perovskite phase of KNbO$_3$, Amm2 phase, (001) film biaxially strained by +1%, pseudocubic setting with a ≤ b by PBEsol (remark: not checked against measurements) -> average polar displacement of Nb along a 0.138 Å, mean Nb polar displacement along the b axis 0.138 Å, avg. Nb polar shift ∥ c 0.000 Å